Simulation summary

sandwich of non-crystalline HfO2 between TiN(001) slabs (oxygen content raised by 5.2 atoms per nm²), Ti atom (bonded to 5 O at 1.80 to 2.22 Å and 1 N at 2.29 Å; 3.4 Å from the defect's centre; 2.1 Å into the amorphous HfO2 from the electrode's outer plane) at Cl on N's site (in the electrode's outer plane) in a stack
functional: r2SCAN ΔSCF
remark: atoms' shifts narrowly missed their lab check; one small model of the interface; the stack has a lower, rebuilt form; includes a wider rearrangement of the stack; atoms move off their sites; a final state screened by an electron from the metal, up to 1 eV under the poorly screened one
core-level Ti 2p binding-energy shift (relative to the same atom without the defect): 0.71 eV

anatase TiO2 in I41/amd, interstitial H, charge +1, atom: Ti with 6 O at 1.90 to 2.18 Å, 2.6 Å from the defect
functional: PBEsol ΔSCF on r2SCAN geometries
remark: such values missed their lab check, which had only other elements
core-level Ti 2p binding-energy shift (relative to the perfect crystal): 0.14 eV

monoclinic ZrO2(010) between TiN(001) electrodes with 5.5 more O per nm², Ti atom (bonded to 1 O at 1.98 Å and 5 N at 2.09 to 2.14 Å; 2.2 Å from the defect's centre; in the electrode's outer plane) at an O vacancy (2.0 Å into the monoclinic ZrO2(010) from the electrode's outer plane) in a stack
functional: LAK ΔSCF on r2SCAN geometries
remark: atoms' shifts narrowly missed their lab check; one small model of the interface; includes a wider rearrangement of the stack; atoms move off their sites; the defect has rebonded away from its first site
core-level Ti 2p binding-energy shift (relative to the same atom without the defect): -0.54 eV